Simulation summary

Al2TeSe (P-6m2) by HSEsol => calculated band gap E_g 1.5 eV
orthorhombic Ga4In4P5As3 (Pmm2, orthorhombic) by HSE06 => calculated band gap E_g 1.3 eV
monoclinic SrTa2Sb2O11 (Cm, monoclinic) by r2SCAN+rVV10 => calculated band gap E_g 2.6 eV
triclinic InPS2Se2 (P1, triclinic) by PBEsol => calculated band gap E_g 1.8 eV
PbCd2S3 (P3m1), on the lattice of PbCd2Se3 by HSE06 => calculated band gap E_g 1.9 eV
CoPt4Zn (P4/mmm) by HISS => calculated band gap E_g 0.0 eV
SnSb2Te4 (R-3m), -0.75% uniaxial strain along [1-100] by GW (G0W0 from r2SCAN) => calculated band gap E_g 0.4 eV
orthorhombic MgZn3STe3 (Amm2, orthorhombic), +1% uniaxial strain parallel to [100] by TPSSh => calculated band gap E_g 1.3 eV
monoclinic Hf3TiRh4Si4 (Pm, monoclinic) by optB88-vdW => calculated band gap E_g 0.0 eV
rhombohedral Ba2LaRuO6 (R-3, rhombohedral), +3% uniaxial strain parallel to [0001] by r2SCAN => calculated band gap E_g 1.0 eV
tetragonal Zr2Sn (I4/mcm, tetragonal) by PBEsol => calculated band gap E_g 0.0 eV
cubic ScHfCoNi (F-43m, cubic), under +2.25% shear between [001] and [110] by HSE06 => calculated band gap E_g 0.0 eV
tetragonal K4WO5 (I4, tetragonal) by PBEsol+D3(BJ)-ATM => calculated band gap E_g 3.6 eV
tetragonal TaPd5Si (P4/mmm, tetragonal) by PBEsol => calculated band gap E_g 0.0 eV
AuRhS2 (P2/c), on the lattice of AuCoS2 by HSE06 => calculated band gap E_g 0.5 eV
cubic Mo3Cu (Pm-3n, cubic), fixed Mo3Pt cell by PBEsol => calculated band gap E_g 0.0 eV